Within LDA, CuSe2 (P63/mmc) is found to have an electronic DOS in a window of about ±0.2 eV centered on the Fermi energy of 0.502 states/eV per atom.
Within GGA-PBEsol, MoCo3Ni4 (I4/mmm) is found to have an electronic DOS in a window of about ±0.2 eV centered on the Fermi energy of 1.156 states/eV per atom, an electron spin polarization in an energy window around E_F of -36.00 %, a Voigt–Reuss–Hill shear modulus of 114.5 GPa, an isotropic Young's modulus in the Voigt–Reuss–Hill (VRH) scheme of 297.6 GPa, a single-crystal elastic constant C11 of 346.8 GPa and a single-crystal elastic constant C12 of 210.2 GPa.
Within HSE06, orthorhombic MgTbNi (Cmcm) is found to have an electronic DOS in a window of about ±0.2 eV centered on the Fermi energy of 0.496 states/eV per atom, an electron spin polarization in an energy window around E_F of -1.73 % and a largest local spin magnetic moment μ_spin of 6.093 Bohr magnetons.
Within GGA-PBEsol, Pd2AgSn (Fm-3m) is found to have an electronic DOS in a window of about ±0.2 eV centered on the Fermi energy of 0.388 states/eV per atom and an average Fermi velocity of 9.229 10⁵ m/s.
The (11-20) face of trigonal MnFeCoNi (P3m1) (film 6.1 angstroms in thickness) was studied in r²SCAN, where its electronic DOS in a window of about ±0.2 eV centered on the Fermi energy equals 0.652 states/eV per atom, its electron spin polarization in an energy window around E_F equals -55.15 % and its largest local spin magnetic moment μ_spin equals 4.200 Bohr magnetons.
Within PBEsol+SOC, the (001) surface of Ca3FeN3 (Cmcm) (5.0 Å film) is found to have an electronic DOS in a window of about ±0.2 eV centered on the Fermi energy of 0.350 states/eV per atom, a largest local spin magnetic moment μ_spin of 1.854 Bohr magnetons and a largest orbital moment magnitude on any atom of 0.029 Bohr magnetons.
The (100) face of monoclinic Au3Ag6In2 (C2/m) (film 8.7 angstroms in thickness) was studied in r²SCAN (remark: doubtful), where its electronic DOS in a window of about ±0.2 eV centered on the Fermi energy equals 0.251 states/eV per atom.
Within GGA-PBEsol, the (10-10) face of hexagonal NbPdSi (P-62m) (film 3.7 angstroms in thickness) is found to have an electronic DOS in a window of about ±0.2 eV centered on the Fermi energy of 0.688 states/eV per atom.
Within LDA, hexagonal Ag5Se (P-62m) is found to have an electronic DOS in a window of about ±0.2 eV centered on the Fermi energy of 0.146 states/eV per atom.
The (100) face of monoclinic ScAlGe (C2/m) (film 16.4 angstroms in thickness) was studied in GGA-PBEsol, where its electronic DOS in a window of about ±0.2 eV centered on the Fermi energy equals 0.497 states/eV per atom.
Within HSE06, the (100) face of tetragonal IrAu2Zn5 (I4/mmm) (film 6.0 angstroms in thickness) is found to have an electronic DOS in a window of about ±0.2 eV centered on the Fermi energy of 0.220 states/eV per atom.
The (10-11) surface of Co4Cu (R-3m) (8.5 Å film) was studied in GGA-PBEsol, where its electronic DOS in a window of about ±0.2 eV centered on the Fermi energy equals 1.009 states/eV per atom, its electron spin polarization in an energy window around E_F equals -69.26 % and its largest local spin magnetic moment μ_spin equals 1.882 Bohr magnetons.
Within LDA, an ultrathin sheet of triclinic Ta2AgF12 (P-1) (1-layer slab) is found to have an electronic DOS in a window of about ±0.2 eV centered on the Fermi energy of 0.379 states/eV per atom.
The (100) face of orthorhombic Sr3Al2SnGe (Imm2) (film 6.5 angstroms in thickness) was studied in v2-sregTM, where its electronic DOS in a window of about ±0.2 eV centered on the Fermi energy equals 0.638 states/eV per atom.
Within r²SCAN+rVV10, tetragonal Rh4Co (I4/m) is found to have an electronic DOS in a window of about ±0.2 eV centered on the Fermi energy of 1.224 states/eV per atom, an electron spin polarization in an energy window around E_F of -1.13 % and a largest local spin magnetic moment μ_spin of 2.242 Bohr magnetons.
The (100) surface of LaSnO (P4/nmm) (8.1 Å film) was studied in GGA-PBEsol, where its electronic DOS in a window of about ±0.2 eV centered on the Fermi energy equals 0.244 states/eV per atom.
Within GGA-PBEsol, the (110) face of tetragonal Ir3InAl2 (P4/mmm) (film 8.4 angstroms in thickness) is found to have an electronic DOS in a window of about ±0.2 eV centered on the Fermi energy of 0.580 states/eV per atom.
hexagonal Zr3Rh2NiGa3 (P-62m) was studied in BEEF-vdW, where its electronic DOS in a window of about ±0.2 eV centered on the Fermi energy equals 0.565 states/eV per atom.
Within HSE06, the (11-20) face of hexagonal Fe7Co (P-6m2) (film 6.1 angstroms in thickness) is found to have an electronic DOS in a window of about ±0.2 eV centered on the Fermi energy of 0.255 states/eV per atom, an electron spin polarization in an energy window around E_F of -26.44 % and a largest local spin magnetic moment μ_spin of 3.170 Bohr magnetons.
The (010) face of orthorhombic Ca2AuGa (Amm2) (film 8.2 angstroms in thickness) was studied in HSE06, where its electronic DOS in a window of about ±0.2 eV centered on the Fermi energy equals 0.673 states/eV per atom.
Within LDA, the (311) face of platinum (film 4.7 angstroms in thickness) is found to have an electronic DOS in a window of about ±0.2 eV centered on the Fermi energy of 1.500 states/eV per atom.
Within HISS, the (010) face of monoclinic Sr5Si4 (C2/m) (film 4.8 angstroms in thickness) is found to have an electronic DOS in a window of about ±0.2 eV centered on the Fermi energy of 0.533 states/eV per atom.
hexagonal Hf3Co2Au3 (P-62m) was studied in HSE12s, where its electronic DOS in a window of about ±0.2 eV centered on the Fermi energy equals 0.406 states/eV per atom.
Within r²SCAN, the (100) face of orthorhombic CaPdBi (Pnma) (film 3.7 angstroms in thickness) is found to have an electronic DOS in a window of about ±0.2 eV centered on the Fermi energy of 0.582 states/eV per atom.